Task: estimate the DFT-r2SCAN result for Tl(Al) in AlAu (Pnma) (25% Tl-doped).
Answer: DOS near E_F (about ±0.4 eV) 0.250 states/eV per atom

Task: estimate the DFT-PBEsol result for the (100) surface of Pb2Sn2SeTe3 (C2/m) (7.3 Å film).
Answer: E_surf 0.60 J/m²

Q: What does r2SCAN+SOC give for Cd(Ti) in AlCTi3 (R-3m) (sublattice concentration 1/21)?
A: The DOS near E_F (about ±0.4 eV) is 0.639 states/eV per atom.

Task: estimate the r2SCAN+SOC result for CoGe2In3Sc3 (P31m).
Answer: DOS near E_F (about ±0.4 eV) 0.415 states/eV per atom